First-principles data

Within r2SCAN, SiGe (space group R-3m) is found to have a V/N of 21 A^3/atom.
Cu2 Fe1 Pt1 (space group P4mm) was studied in EAM (force field), where its V/N equals 12 A^3/atom.
Ir2 Zn1 Zr1 (space group P4/mmm) was studied in r2SCAN, where its V/N equals 16 A^3/atom.
Y6In2GaP3 (space group C2/m) (+1% biaxial strain in the (010) plane) was studied in PET-OMat-S (machine-learned potential), where its V/N equals 26 A^3/atom.